| crystal | space group | system | method | remark | result |
|---|---|---|---|---|---|
| SnSi3O8 | P-4m2 | - | DFT (r2SCAN) | doubtful | hole conductivity effective mass (directional harmonic mean) 2.342 mₑ |
| AlNb<sub>6</sub>As | Pm-3 | - | PBE+D2 | - | near-Fermi-level density of states (DOS, window half-width ≈ 0.2 eV) 1.226 states/eV per atom |
| Fe<sub>2</sub>BiScO<sub>6</sub> | R3 | - | MACE-MPA-0 (machine-learned potential) | - | mean atomic volume 12 Å³ per atom |
| 4H-Ag | - | biaxially strained by +1.2% in the (0001) plane | DFT (PBEsol) | doubtful | elastic strain energy 2.469 meV per atom |
| Ga<sub>4</sub>AsSb<sub>3</sub> | P-43m | - | PET-OMat-S (machine-learned potential) | - | ΔH<sub>f</sub> -0.2 eV/atom |
| NiPtGe<sub>2</sub> | Pmc2<sub>1</sub> | under uniaxial strain of +0.5% in the [100] direction | PET-OMat-S (machine-learned potential) | - | mean atomic volume 15 Å³ per atom |
| GaInY<sub>2</sub>O<sub>6</sub> | P-6m2 | external pressure of 1.5 GPa | HSE06@PBE | - | theoretical direct gap E<sub>g</sub>,dir 4.026 eV |
| γ-TiH | P4<sub>2</sub>/mmc | biaxially strained by +1.2% in the (001) plane | DFT (PBEsol) | - | mean atomic volume 10 Å³ per atom |